Formula  Space group  Case  Functional  Remark  Highest zone-center phonon [cm⁻¹]
Sc<sub>2</sub>Co<sub>4</sub>BCSi<sub>2</sub>  Amm2  -  PBEsol  without LO-TO splitting  565
orthorhombic copper germanium selenide  Imm2  -  PBEsol  without LO-TO splitting  265
GaBrI2  C2/m  -  rVV10  without LO-TO splitting  258
Rb2TlI3  Immm  -0.75% biaxial strain in the (001) plane  r2SCAN  without LO-TO splitting  92